WS2:Ta ([Ta] = 10^20.7 cm⁻³, growth temperature 400 °C, anion share 0); our DFT code (r2SCAN); log10 of the holes per cm³: 20.70; acceptor level: 0.110 eV; supersaturation: 0.241 eV
SnS:Li ([Li] = 10^20.22 cm⁻³, growth temperature 700 °C, anion share 1); VASP (PBEsol with hybrid band edges); log10 of the holes per cm³: 20.24; log10 of the compensating charge per cm³: 16.94
silicon with gallium and phosphorus concentrations of 10^19.75 and 10^16 cm⁻³ respectively, grown at 1200 °C under a hydrogen partial pressure of 10^−4 bar and post-annealed at 600 °C; our DFT code (r2SCAN); log10 of the holes per cm³: 19.75; log10 of the solubility per cm³: 20.51; supersaturation: -0.378 eV
4H-SiC:Al ([Al] = 10^19.55 cm⁻³, growth temperature 1200 °C, anion share 0.9); VASP (PBEsol with hybrid band edges); log10 of the holes per cm³: 16.66; acceptor level: 0.354 eV; log10 of the compensating charge per cm³: 17.65; supersaturation: 0.526 eV